1. monoclinic MgH<sub>4</sub>ZnO<sub>4</sub> (P2/m, No. 10), ε<sub>biax</sub> = -2.4% in the (100) plane: MACE-MPA-0+D3(BJ) (machine-learned potential) atomic volume 8 Å^3/atom
2. L12 Pt<sub>3</sub>Zn (Pm-3m, No. 221): AM05 density of states within about 0.4 eV of the Fermi energy 0.803 states/eV per atom